Calculated properties

r2SCAN+U+rVV10 predicts that MnH2Cl4 (C2/m, no. 12) has a field gradient Vzz (Mn) of 3.62 ×10²¹ V/m², a field gradient's asymmetry (Mn) of 0.37, a quadrupole coupling size (Mn) of 28.9 MHz, a highest NQR line (Mn) of 8.45 MHz, a field gradient Vzz (H) of 1.81 ×10²¹ V/m² and a field gradient's asymmetry (H) of 0.03.
r2SCAN meta-GGA predicts that MgVB4 (P6/mmm, no. 191) has a field gradient Vzz (Mg) of 0.11 ×10²¹ V/m², a field gradient's asymmetry (Mg) of 0.66, a quadrupole coupling size (Mg) of 0.525 MHz, a highest NQR line (Mg) of 0.147 MHz, a field gradient Vzz (V) of -1.71 ×10²¹ V/m² and a field gradient's asymmetry (V) of 0.54.
r2SCAN meta-GGA predicts that CaY2 (Cmcm, no. 63) has a field gradient Vzz (Ca) of -1.16 ×10²¹ V/m², a field gradient's asymmetry (Ca) of 0.45, a quadrupole coupling size (Ca) of 1.15 MHz and a highest NQR line (Ca) of 0.241 MHz.
r2SCAN+rVV10 predicts that BiCl2F (Immm, no. 71) has a field gradient Vzz (Bi) of 22.2 ×10²¹ V/m², a field gradient's asymmetry (Bi) of 0.63, a quadrupole coupling size (Bi) of 227 MHz, a highest NQR line (Bi) of 36.5 MHz, a field gradient Vzz (Cl) of -9.37 ×10²¹ V/m² and a field gradient's asymmetry (Cl) of 0.44.
r2SCAN+U gives orthorhombic perovskite DyNiO3 a field gradient Vzz (Ni) of -0.93 ×10²¹ V/m², a field gradient's asymmetry (Ni) of 0.49, a quadrupole coupling size (Ni) of 3.66 MHz and a highest NQR line (Ni) of 1.90 MHz.
r2SCAN+U gives LiCd2CrF8 (Cmmm, no. 65) a field gradient Vzz (Li) of -0.24 ×10²¹ V/m², a field gradient's asymmetry (Li) of 0.56, a quadrupole coupling size (Li) of 0.237 MHz, a highest NQR line (Li) of 0.124 MHz, a field gradient Vzz (Cd) of -2.74 ×10²¹ V/m² and a field gradient's asymmetry (Cd) of 0.30.
r2SCAN+U gives LaBi3Mn4O12 (Pm) a field gradient Vzz (La) of 11.0 ×10²¹ V/m², a field gradient's asymmetry (La) of 0.48, a quadrupole coupling size (La) of 55.0 MHz and a highest NQR line (La) of 11.5 MHz.
r2SCAN meta-GGA predicts that MgPtIn4 (Cmcm, no. 63) has a field gradient Vzz (Mg) of 2.14 ×10²¹ V/m², a field gradient's asymmetry (Mg) of 0.11, a quadrupole coupling size (Mg) of 10.3 MHz and a highest NQR line (Mg) of 3.09 MHz.
r2SCAN meta-GGA predicts that Ba2AuF6 (Cmce, no. 64) has a field gradient Vzz (Ba) of 5.20 ×10²¹ V/m², a field gradient's asymmetry (Ba) of 0.59, a quadrupole coupling size (Ba) of 29.7 MHz and a highest NQR line (Ba) of 15.7 MHz.
r2SCAN meta-GGA predicts that orthorhombic LaGaO3 (Pnma, no. 62) has a field gradient Vzz (La) of -10.7 ×10²¹ V/m², a field gradient's asymmetry (La) of 0.11, a quadrupole coupling size (La) of 53.1 MHz, a highest NQR line (La) of 11.4 MHz, a field gradient Vzz (Ga) of -0.46 ×10²¹ V/m² and a field gradient's asymmetry (Ga) of 0.24.
r2SCAN meta-GGA predicts that BaAgAu3 (Cmcm) has a field gradient Vzz (Ba) of 2.92 ×10²¹ V/m², a field gradient's asymmetry (Ba) of 0.04, a quadrupole coupling size (Ba) of 16.7 MHz, a highest NQR line (Ba) of 8.34 MHz, a field gradient Vzz (Ag) of 3.69 ×10²¹ V/m² and a field gradient's asymmetry (Ag) of 0.59.
r2SCAN+U gives Cu3TiF8 (P1) a field gradient Vzz (Ti) of -2.04 ×10²¹ V/m², a field gradient's asymmetry (Ti) of 0.77, a quadrupole coupling size (Ti) of 12.2 MHz and a highest NQR line (Ti) of 2.45 MHz.